Task: estimate the HSE06 result for N on O's site next to a vacancy of O in HfO2 [Pca21] (charge 0, spin 1/2, on the O site with 3 Hf at a mean 2.10 Å and the O site with 4 Hf at a mean 2.18 Å, about C1 symmetry, nucleus: O with 4 Hf at 2.13 to 2.29 Å, 2.13 Å from the atom with the most spin) (remark: the electron may be partly the host's own).
Answer: ¹⁷O principal hyperfine coupling constant (smallest in magnitude) -12.0 MHz, intermediate-magnitude principal value of the ¹⁷O hyperfine tensor -12.0 MHz, principal component of A(¹⁷O) with the largest absolute value -18.2 MHz and core-polarisation term of the isotropic ¹⁷O HFCC 1.41 MHz

Q: What does HSE06 give for interstitial C in alpha-Al2O3 [R-3c] (charge +3, spin 1/2, about C1 symmetry, nucleus: O with 1 C at 1.37 Å and 3 Al at 1.95 to 2.24 Å, 1.37 Å from the atom with the most spin) (remark: a lower, rearranged state exists)?
A: The ¹⁷O principal hyperfine coupling constant (smallest in magnitude) is -10.8 MHz, the intermediate-magnitude principal value of the ¹⁷O hyperfine tensor is -12.4 MHz, the principal component of A(¹⁷O) with the largest absolute value is -55.2 MHz and the core-polarisation term of the isotropic ¹⁷O HFCC is 9.54 MHz.

Task: estimate the HSE06 result for phosphorus incorporated on the silicon sublattice next to carbon incorporated on the silicon sublattice in α-quartz silica [#154] (charge 0, spin 1/2, about C1 symmetry, nucleus: O with 1 C at 1.37 Å and 1 Si at 1.63 Å, 1.37 Å from the atom with the most spin) (remark: this charge is never the stable one).
Answer: ¹⁷O principal hyperfine coupling constant (smallest in magnitude) 1.36 MHz, intermediate-magnitude principal value of the ¹⁷O hyperfine tensor 2.42 MHz, principal component of A(¹⁷O) with the largest absolute value -52.4 MHz and core-polarisation term of the isotropic ¹⁷O HFCC 13.2 MHz